crystal	case	functional	remark	result
a 4-atom Mg cluster on monolayer h-BN	lowest form found, unreacted with the surface	HSE06+D3(BJ)//r²SCAN+rVV10	the same calculation in r2SCAN+rVV10 missed its lab check; a larger cell may hold a lower, longer shape	E<sub>b</sub> = [n E<sub>adatom</sub>/slab − E<sub>cluster</sub>/slab − (n − 1) E<sub>slab</sub>]/n 0.24 eV; average binding energy per atom of the supported cluster, free-atom reference (positive = bound) 0.51 eV; energy cost of dividing into two surface-bound clusters with 2 and 2 atoms 0.62 eV
bare (111)-oriented rhodium surface	ordered monolayer of the amine C4H11N (R-NH2 → RNH2*, R = butyl), 4.02 molecules per nm², 1 per cell	optB88-vdW on rev-vdW-DF2 geometries	not checked against measurements; noisy by about 0.05 eV	work function of the bare surface 5.45 eV